CdNiPt2 (#12)
functional: PET-OMat-S (machine-learned potential)
remark: without LO-TO splitting
top zone-centre optical mode: 207 cm-1